Simulation summary

* tetragonal PbZr0.5Ti0.5O3(001) thin film (space group P4mm) with silver (001) top and bottom electrodes shorted together, 16 cation planes thick, ending in (Zr,Ti)O2 below and PbO above, ordered alloy, fcc Ag strained to fit the film, single domain, polarized away from the top interface: r²SCAN+rVV10 (remark: not checked against measurements; an interface reacted) zero-field polarization P_z of the local structure in the middle of the film 75.0 μC/cm2, electric displacement at the centre of the film 72.9 μC/cm2, out-of-plane strain at the film center relative to bulk with the same in-plane lattice parameters -0.9 %
* ferroelectric Pca2_1 ZrO2(111) film sandwiched between Ru(0001) electrodes under short-circuit conditions, 6 cation planes thick, hcp Ru strained to fit the film, abrupt single-domain model, polarization counted from cubic fluorite, with 1/2 O removed and 1/2 N added for each outermost cation at its top interface, polarized away from the top interface: r²SCAN+rVV10 (remark: not checked against measurements) out-of-plane zero-field polarization of the structure at the film center, relative to cubic fluorite 35.7 μC/cm2, electric displacement at the centre of the film 36.8 μC/cm2, out-of-plane strain at the film center relative to bulk with the same in-plane lattice parameters -0.1 %, mean bulk cation–anion polar displacement along the out-of-plane direction 0.17 angstrom